| crystal | symmetry | theory | remark | net magnetic moment μ [Bohr magnetons per atom] |
|---|---|---|---|---|
| SiSe2 | P21/c | r2SCAN+rVV10 | - | 0.00 |
| V₂O₅ (vanadium(V) oxide) | P2₁/c | r2SCAN+U | - | 0.00 |
| weberite-type AlZnAg₂F₇ | - | DFT (r2SCAN) | - | 0.00 |
| CuPd₃ | I4/mmm | DFT (r2SCAN) | the magnetic order is undecided | 0.14 |
| K6MgTa2(PO4)6 | P3 | r2SCAN+rVV10 | - | 0.00 |
| AuYTe₂ | P3m1 | DFT (r2SCAN) | - | 0.00 |
| Pd₃Ca | Pm3̄m | DFT (r2SCAN) | - | 0.00 |
| SrTa4Ru5 | P4/mmm | DFT (r2SCAN) | the magnetic order is undecided | 0.16 |
| Hf₂GaAsSeS | P4̄m2 | DFT (r2SCAN) | - | 0.00 |
| ordered Y₂Te₀.₅S₂.₅ | C2 | r2SCAN+rVV10 | - | 0.00 |
| IrB₂ (iridium diboride) | P6₃/mmc | DFT (r2SCAN) | - | 0.00 |
| TaSr₄N₄ | P1̄ | DFT (r2SCAN) | - | 0.00 |
| MgLaKTeO₆ | P2₁/m | HSEsol | - | 0.00 |
| monoclinic ZrO2 | P21/c | DFT (r2SCAN) | - | 0.00 |
| BaAg5Al7 | Imm2 | DFT (r2SCAN) | - | 0.00 |
| Fe2Co5Si | Pbam | DFT (r2SCAN) | - | 1.65 |
| Zr6Ti12TaSbO40 | P2 | DFT (r2SCAN) | - | 0.00 |
| W₁₁Y₈O₄₆ | P2 | r2SCAN+U | the magnetic order is undecided | 0.03 |
| Mo₇Ti₂KS₁₈ | P6̄m2 | DFT (r2SCAN) | the magnetic order is undecided | 0.03 |
| SnIn₂S₄ | Pnma | r2SCAN+rVV10 | - | 0.00 |
| Cu2WSe4 | I-42m | r2SCAN+rVV10 | - | 0.00 |
| Nb₄Se₉I₄ | P4/nmm | r2SCAN+rVV10 | - | 0.00 |
| Co₂BiSbS₂ | P2₁ | r2SCAN+rVV10 | - | 0.00 |
| Cr2MoO6 | P42/mnm | r2SCAN+U | - | 0.00 |